Computed values

## amorphous MgSiO3, reaction Mg-O + NH3 → Mg-NH2 + H-O of one molecule with one Mg-O bond, lowest found in a search over such bonds
rev-vdW-DF2 on r2SCAN+rVV10 geometries results
remark: barely checked against measurements; a learned potential made the glass; probably about 0.2 eV too low, to judge by coupled cluster on molecules; the search is unsure in glasses with a metal; the attacked bond doesn't fully break
transition-state energy (relative to the free gas and the empty glass): 0.03 eV

## θ-TaN(0001) with 1 ML NH on the bulk-continuation N sites, reaction N-TaCl4* + H → N-TaCl3* + HCl (ligand's removal by a hydrogen atom; following N-H* + TaCl5 → N-TaCl4* + HCl; the grafted Ta is bonded to one N of the surface), cell cross-section 0.89 nm² parallel to the surface
r2SCAN+rVV10 results
remark: not checked against measurements; its electronic state is in doubt
transition-state energy (relative to the separated reactants): 0.00 eV

## non-crystalline Hf<sub>2</sub>Si<sub>2</sub>O<sub>5</sub>N<sub>2</sub>, reaction Si-O + NH3 → Si-NH2 + H-O of one molecule with one Si-O bond, Si–O scission at a site chosen as representative, 1.59 Å bond, target Si bound to 4 O, leaving-group O shared by 1 Si and 1 Hf with a bridging angle of 129°
r2SCAN+rVV10 results
remark: barely checked against measurements; a learned potential made the glass; probably about 0.2 eV too low, to judge by coupled cluster on molecules; the search is unsure in glasses with a metal; the highest of 2 saddles; a higher saddle may lie on the way
transition-state energy (relative to the free gas and the empty glass): 3.05 eV

## hydrogenated amorphous silicon carbide (SiC:H) with 42% H (modelled as Si40C44H60), reaction Si-Si + CH3OH → Si-OCH3 + H-Si of one molecule with one Si-Si bond, lowest found in a search over such bonds
PBE0-D3(BJ) on r2SCAN+rVV10 geometries results
remark: barely checked against measurements; the glass is a bond-switching model; probably about 0.2 eV too low, to judge by coupled cluster on molecules
transition-state energy (relative to the free gas and the empty glass): 1.30 eV

## non-crystalline Si<sub>4</sub>O<sub>5</sub>N<sub>2</sub>, reaction Si-N + HBr → Si-Br + H-N of one molecule with one Si-N bond, attack at Si bearing 2 O and 2 N, one 1.73 Å bond chosen as representative, leaving N attached to 3 Si with its other bonds 107° and 129° from it
PBE0-D3(BJ) on r2SCAN+rVV10 geometries results
remark: barely checked against measurements; a learned potential made the glass; probably about 0.2 eV too low, to judge by coupled cluster on molecules; the highest of 2 saddles; the attacked bond doesn't fully break
transition-state energy (relative to the free gas and the empty glass): 1.49 eV
activation barrier (from the molecule's lowest state beside the bond): 1.95 eV

## amorphous SiOC (9 at.% C, no H, modeled as Si<sub>42</sub>C<sub>10</sub>O<sub>64</sub>), reaction Si-C + HBr → Si-Br + H-C of one molecule with one Si-C bond, minimum from a search over such bonds
r2SCAN on r2SCAN+rVV10 geometries results
remark: barely checked against measurements; the glass is a bond-switching model; probably about 0.2 eV too low, to judge by coupled cluster on molecules; the molecule may have easier ways to react
transition-state energy (relative to the free gas and the empty glass): 1.43 eV

## Ge(111):H (1 H per top Ge), etch step (*Ge)SiI3 + H(g) → *Ge• + SiHI3(g) (H• breaking the last Si-Ge back bond, from the Si side), computational cell spanning 1.25 nm² in the surface plane
rev-vdW-DF2//r2SCAN+rVV10 results
remark: r2SCAN+rVV10 missed its lab check on barriers; a lower path may exist; any barrier to the etchant's arrival is left out; for an etchant aimed at that atom, though a free one may go elsewhere; semilocal DFT tends to lower or remove radicals' barriers
transition-state energy (relative to the separated reactants): -1.02 eV
reverse barrier (from the adsorbed products): 0.40 eV
overall barrier (largest rise from any state to a later one, desorption included): 0.47 eV

## non-crystalline Ta<sub>2</sub>O<sub>5</sub>, reaction Ta-O + HBr → Ta-Br + H-O of one molecule with one Ta-O bond, for cleavage of one 1.9 Å bond chosen for its low transition- and final-state energies, with attack on Ta bound to 5 O and the leaving O bridging 2 Ta at 147°
rev-vdW-DF2 on r2SCAN+rVV10 geometries results
remark: barely checked against measurements; a learned potential made the glass; probably about 0.2 eV too low, to judge by coupled cluster on molecules; the search is unsure in glasses with a metal; the attacked bond doesn't fully break
transition-state energy (relative to the free gas and the empty glass): 0.74 eV
activation barrier (from the molecule's lowest state beside the bond): 0.23 eV

## non-crystalline GeO<sub>2</sub>, reaction Ge-O + HCl → Ge-Cl + H-O of one molecule with one Ge-O bond, for one representative 1.75 Å Ge–O bond, attacked Ge coordinated by 4 O, leaving O by 2 Ge, Ge–O–Ge angle 126°
r2SCAN+rVV10 results
remark: barely checked against measurements; a learned potential made the glass; probably about 0.2 eV too low, to judge by coupled cluster on molecules; the highest of 2 saddles
transition-state energy (relative to the free gas and the empty glass): 0.64 eV
activation barrier (from the molecule's lowest state beside the bond): 1.02 eV

## SiN:H (Si-rich, amorphous, H content 13 at.%, model Si<sub>52</sub>N<sub>56</sub>H<sub>16</sub>), reaction Si-Si + H2 → Si-H + H-Si of one molecule with one Si-Si bond, for cleavage of one typical 2.37 Å bond between the Si under attack (bound to 1 H, 2 N, 1 Si) and the departing Si (bound to 2 N, 2 Si, at 105°, 115° and 124° to that bond)
r2SCAN+rVV10 results
remark: barely checked against measurements; the glass is a bond-switching model; other bonds change too; probably about 0.2 eV too low, to judge by coupled cluster on molecules; the highest of 2 saddles; a higher saddle may lie on the way
transition-state energy (relative to the free gas and the empty glass): 2.25 eV
activation barrier (from the molecule's lowest state beside the bond): 0.57 eV

## Si(100)-(2×1), with one Cl on each dimer atom, etch step Cl(g) → Cl (on its neighbour Si), with none of the surface's bonds parted (the first reaction of Cl• near the Si-Si back bond of (*Si)2(*SiCl)SiCl; doped with As; As in place of a subsurface Si, two bonds from the site), 1.18 nm² cell
rev-vdW-DF2//r2SCAN+rVV10 results
remark: r2SCAN+rVV10 missed its lab check on barriers; a lower path may exist; another bond may react more easily; semilocal DFT tends to lower or remove radicals' barriers; the etchant has already bound at the start; the saddle may be that of another motion; without the halogen atom's spin-orbit coupling
transition-state energy (relative to the separated reactants): -2.67 eV

## non-crystalline As<sub>2</sub>Se<sub>3</sub>, reaction As-As + HF → As-F + H-As of one molecule with one As-As bond, at one 2.57 Å bond picked for a low product, with the attacked As bonded to 2 Se and 1 As, and the leaving As to 2 Se and 1 As at angles of 97° and 98° to the bond
r2SCAN+rVV10 results
remark: barely checked against measurements; a learned potential made the glass; other bonds change too; probably about 0.2 eV too low, to judge by coupled cluster on molecules; a higher saddle may lie on the way
transition-state energy (relative to the free gas and the empty glass): 1.46 eV
activation barrier (from the molecule's lowest state beside the bond): 1.79 eV